Simulation summary

## MoO$_2$I* → MoO$_2$* + I* on the Si-terminated tetragonal MoSi$_2$(112) surface
r²SCAN+rVV10//rev-vdW-DF2 results
remark: this method puts whole depositions too far uphill; the surface itself rearranges
Δ$_r$E for separately adsorbed species: -0.21 eV

## interstitial H in amorphous InGaZnO4, charge 0, with H bonded to Zn at 1.70 Å, Zn at 1.73 Å, and 2.63 Å from the nearest O
r2SCAN results
remark: a learned potential made the glass
H Bader charge: -0.30 e

## α-cristobalite SiO2(101) with 4.9 single silanols per nm², etch step (*CH2)(*O)2SiF + HF(g) → (*O)2SiF2 + *CH3 (HF breaking the Si-C back bond; CH2 in place of one of the site's O neighbours), 1.63 nm² cell
r²SCAN+rVV10 results
remark: not checked against measurements
E$_{ads}$ before reaction (negative = bound): -0.72 eV
ΔE from the separated reactants to the product: -0.63 eV

## MoCl$_4$(a) → MoCl$_3$(a) + Cl(a) on the Mo(110) facet
rev-vdW-DF2 results
remark: this method missed its lab check; the barrier may be too low, as DFT didn't follow the whole path; it probably has a faster way to split; the top lies below the separated reactants or products
energy barrier for the surface reaction from the adsorbed initial state: 0.17 eV
TS energy vs. gas-phase reactant: -5.58 eV

## the gas-phase reaction SbI → Sb + I
CCSD(T)//PBE0-D3(BJ) results
bond strength as the dissociation enthalpy at T = 298 K: 190.1 kJ/mol

## zb-AlN:B,Lu with B on 8.33% and Lu on 8.33% of cation sites, stress-free, Al$_{40}$B$_4$Lu$_4$N$_{48}$ SQS supercell, one configuration
r²SCAN+rVV10 results
Q$_{Bader}$(Al), mean: 2.49 e
Q$_{Bader}$(Lu), mean: 1.90 e
Q$_{Bader}$(B), mean: 2.16 e
Q$_{Bader}$(N), mean: -2.41 e

## reaction [Co(HO$_2$)(H$_2$O)$_5$]²⁺ + HO$_2$⁻ ⇌ [Co(H$_2$O$_2$)(O$_2$)(H$_2$O)$_4$]⁺ + H$_2$O in aqueous solution, ligand, in any protonation state: peroxide
LC-ωPBE-D3(BJ)/SMD//B3LYP-D4 with no outer waters results
remark: the same calculation in ωB97M-V/SMD missed its lab check; the method's mean absolute error on like measurements is 8.8 log units; a ligand is largely a radical, so the oxidation state is only formal
log10 of the stability constant at 25 °C: 20.3

## pristine W(100), one impact of a neutral 15 eV He atom, normal incidence, impact parameters 1.45 Å to top-layer W and 1.35 Å to W at depth 1.5 Å, slab at 0 K, depth measured from the topmost host atom, positive inward
r²SCAN molecular dynamics results
remark: one trajectory, not a mean
ΔE$_{pot}$(t = 243.2 fs): 10.19 eV

## MoO$_2$Cl$_2$ adsorbate on Si(110) with a complete Si–H termination layer, 0.80 intact molecules per nm²
rev-vdW-DF2//r²SCAN+rVV10 results
remark: not checked against measurements; at best metastable, as a reacted form is lower in r2SCAN+rVV10
E$_{ad}$ (negative values indicate attraction to the surface): -0.32 eV

## amorphous In-Zn oxide (In:Zn = 1:2), O atom (bonded to 1 In and 3 Zn; 2.21 Å from the defect) at interstitial H (charge +1; as a hydroxyl; nearest metals Zn at 2.4 Å, Zn at 2.6 Å, Zn at 2.6 Å, In at 2.7 Å and Zn at 2.8 Å)
HSE06 on r²SCAN geometries results
remark: such values missed their lab check; a learned potential made the glass
¹⁷O quadrupole coupling C_Q (eQV_zz/h): 2.67 MHz

## one added water molecule (whole or as two hydroxyls) in amorphous In-Ga-Zn oxide (In:Ga:Zn = 4:1:1), at a site beside a void where it rests at charge 0 as two hydroxyls, with O bonded to Zn at 2.08 Å, In at 2.26 Å, In at 2.26 Å, and O bonded to In at 2.09 Å, In at 2.17 Å
HISS results
remark: a learned potential made the glass; not checked against measurements, and a related check on crystals missed; one site in one model
ΔE(molecule → 2 OH): -0.68 eV

## cubic Ir (space group Fm$\bar{3}$m, #225), vacancy-trapped oxygen
r2SCAN results
remark: not checked against measurements
log₁₀ c$_v$ for 50% O trapping at 100 °C (c$_v$ in vacancies per host atom): -28.1
log₁₀ c$_v$ for 50% O trapping at 400 °C (c$_v$ in vacancies per host atom): -16.0
log₁₀ c$_v$ for 50% O trapping at 800 °C (c$_v$ in vacancies per host atom): -10.4

## gaseous PCl⁻, doublet, anion of: phosphorus monochloride
ωB97X-D3(BJ) results
Hirshfeld charge of the phosphorus atom: -0.66 e
Hirshfeld charge of the chlorine atom: -0.34 e
Hirshfeld N$_α$ − N$_β$ for the P atom: 0.91
Hirshfeld N$_α$ − N$_β$ for the Cl atom: 0.09

## the gas-phase ligand exchange Rh(CH2CHCH2)(CO)2 + SiH3N(CH3)2 → Rh(N(CH3)2)(CO)2 + SiH3CH2CHCH2
CCSD(T)//ωB97X-D3(BJ) results
remark: not checked against measurements
ΔH of reaction at 298 K: 139.1 kJ/mol

## C11b WSi$_2$ (433) twin boundary
r2SCAN results
remark: not checked against measurements
interfacial work of separation: 3.31 J/m2

## monoclinic ZrO$_2$, copper-on-zirconium substitution, charge +2, spin 3/2, about C1 symmetry, nucleus: Zr with 7 O at 2.04 to 2.36 Å, 2.36 Å from the atom with the most spin
r²SCAN on HSE06 geometries results
remark: hardly checked against measurements for such a metal; a lower, rearranged state exists; the ground state is unsure; the isotropic part is numerically unsure by about 3 MHz; the isotropic part lacks core polarization; in a test radical the isotropic part was over 25% off the all-electron value
a$_{iso}$(⁹¹Zr): 5.89 MHz

## the reaction CH3CCH* → CH3CC* + H* on Rh(111)
optB88-vdW//rev-vdW-DF2 results
remark: not checked against measurements
Δ$_r$E for separately adsorbed species: 0.40 eV

## alpha-AlF$_3$ (space group R$\bar{3}$c, #167), sodium in an interstitial position, best-case growth conditions for incorporation, μ_Na = -1.04 eV with the elemental standard state as zero
r²SCAN with HSE06 band edges results
remark: a lower state may be missing; not checked against measurements
formation energy in the +1 charge state with the Fermi level at the valence band maximum: -6.37 eV
midgap formation energy: -1.11 eV

## In-Ga-Zn oxide (amorphous, 2:2:1 metal atomic ratio), O atom (bonded to 1 In and 2 Ga at 1.83 to 2.12 Å), quenched, defect-free, sample ID 7
r²SCAN with semicore states results
remark: such values missed their lab check; a learned potential made the glass
¹⁷O quadrupole coupling C_Q (eQV_zz/h): 4.56 MHz

## splitting of the germanium–hydrogen bond of GeH(SiH$_3$)(OH)–H (a cluster mimicking SiGe) by the OH⁻ anion in water, with 3 extra explicit water molecules and 1 M etchant, via an associative route
ωB97M-V/SMD//B3LYP-D4 results
remark: this method missed its lab check
ΔE$_{el}$(separated reactants → reactant complex): -44.4 kJ/mol
electronic energy ΔE of transition state 1 (hydrogen transfer and Ge–O bond formation) referenced to the free reactants: -19.2 kJ/mol
electronic energy change from the separated reactants to the first intermediate (adduct): -39.6 kJ/mol
E$_{el}$(INT2, bond cleaved, new group on the center) − E$_{el}$(separated reactants): 25.0 kJ/mol
relative electronic energy of TS3 (H transfer, separated reactants set to zero): 37.6 kJ/mol
electronic energy of the post-reaction complex with respect to the separated reactants: -40.1 kJ/mol

## gas-phase reaction WF5(OMe) → WF5 + OMe
a collision-limit estimate on ωB97M(2)//PBE0-D3(BJ) results
remark: not checked against measurements
log10 of the upper-bound first-order rate constant (s⁻¹) in the high-pressure limit at 200 °C: -22.8
log10 of the upper-bound first-order rate constant (s⁻¹) in the high-pressure limit at 300 °C: -15.4
log10 of the upper-bound first-order rate constant (s⁻¹) in the high-pressure limit at 400 °C: -10.3

## SiCl$_4$ on the mono-H-terminated diamond(100)-(2×1) surface, one H per dimer atom, 0.99 intact molecules per nm²
RPBE-D3//r²SCAN+rVV10 results
remark: not checked against measurements
E$_{ad}$ (negative values indicate attraction to the surface): -0.33 eV

## Si–N bond cleavage in Si(NH$_2$)$_3$-NHCH$_3$ (a cluster model of SiCN) by F⁻ in aqueous solution, with 3 extra explicit water molecules and 1 M etchant, via an associative route
DLPNO-CCSD(T)/CBS//B3LYP-D4 plus ωB97M-V/SMD solvation results
remark: this method missed its lab check; ωB97M-V's Si-N barriers are far below those from measured etch rates
overall free-energy barrier ΔG‡ (25 °C, largest climb from the reactants or any earlier minimum): 80.0 kJ/mol
base-10 logarithm of the per-bond Eyring rate in s⁻¹ at 25 °C and an etchant concentration of 1 mol L⁻¹: -1.2

## solid C16H48SSi8 (SMILES C[Si](C)(C)[Si]1([Si](C)(C)C)S[Si]([Si](C)(C)C)([Si](C)(C)C)[Si](C)(C)[Si]1(C)C), molecular crystal, space group P2/c, 2 formula units per primitive cell
rev-vdW-DF2 results
average length of the Si–S bonds: 2.210 Å
average length of the Si–C bonds: 1.891 Å
mean Si-Si bond length: 2.360 Å
minimum intermolecular C–H distance: 2.87 Å
minimum intermolecular H–H distance: 2.33 Å
minimum intermolecular C–C distance: 3.67 Å

## the reaction RuO2* → RuO* + O* on Ru(0001) precovered with 3.9 O per nm², 1.02 nm² cell
rev-vdW-DF2 results
remark: this method missed its lab check on clean surfaces' barriers; the layer rearranges into a higher form than its reference, and a lower one may exist; the clean surface was searched harder than the layer
ΔE$_a$,app (covered − clean), with gas-phase reference states: 0.98 eV

## bixbyite In$_2$O$_3$, iron-on-indium substitution, charge 0, spin 5/2, on the In site with 6 O at a mean 2.19 Å, about C2 symmetry, nucleus: O with 1 Fe at 2.09 Å and 3 In at 2.16 to 2.24 Å, 2.09 Å from the atom with the most spin, mean of 2 alike
HSE06 results
integrated p spin density inside the atomic PAW sphere: 0.083 electrons

## gaseous AgCl(PMe3), name: chloro(trimethylphosphine)silver
ωB97X-D3(BJ) results
internuclear separation R(Ag–Cl): 2.294 Å
internuclear separation R(Ag–P): 2.319 Å
θ(Cl–Ag–P): 180 degrees

## gas-phase reaction GaH2(nPr) → GaH2 + nPr
ωB97M-V//PBE0-D3(BJ) results
remark: not checked against measurements
bond strength as the dissociation enthalpy at T = 298 K: 298.7 kJ/mol
reaction free energy at 298 K and 1 bar: 249 kJ/mol
reaction free energy at 500 K and 1 bar: 215 kJ/mol
reaction free energy at 700 K and 1 bar: 181 kJ/mol

## amorphous InGaZnO$_4$ with an amorphous SiO$_2$ overlayer, In atom (bonded to 5 O at 1.99 to 2.34 Å; 2.9 Å from the defect's centre; 0.5 Å into the amorphous SiO2 from the interface) at an O vacancy with added Cl (charge +1; 0.6 Å into the amorphous InGaZnO4 from the interface) in a stack
HSE06 results
remark: one small model of the interface; includes a wider rearrangement of the stack
ground-state intrinsic atomic orbital (IAO) charge on the indium atom: 1.28 e

## NiCp2 adsorbed on Ni/Si-terminated NiSi(111)
detailed balance with unit sticking on r²SCAN+rVV10//rev-vdW-DF2 results
remark: the same calculation in rev-vdW-DF2 missed its lab check on binding energies
log10 k$_{des}$(200 °C) in s⁻¹: 0.7
log10 k$_{des}$(300 °C) in s⁻¹: 3.8
log10 k$_{des}$(400 °C) in s⁻¹: 6.0

## gas-phase dissociation HfEtCl3 → HfEtCl2 + Cl
CCSD(T)//ωB97X-D3(BJ) results
remark: not checked against measurements
dissociation energy at 0 K: 5.43 eV

## wurtzite AlN co-doped with Mg (4.17% of cation sites) and Ge (4.17% of cation sites), stress-free, Al$_{44}$Mg$_2$Ge$_2$N$_{48}$ SQS supercell, one configuration
PBEsol results
remark: not checked against measurements
cell length a: 3.123 Å
lattice constant c: 5.001 Å